compound & case & functional & remark & TS bond length of the shorter of the two Cu–O bonds that are cleaved [Å] & transition-state interatomic distance of the Cu–O bond broken in the reaction, larger of two values [Å] & νi(TS), lower bound [cm^-1] \\
\hline
Mo(110) clean surface & reaction Cu(acac)2 → Cu(acac)* + acac* (dissociative adsorption), 1.12 nm² cell & r²SCAN+rVV10 & crowded by its periodic images; the saddle covers only a later part of the step; the saddle may be that of another motion & 1.95 & 3.60 & 83 \\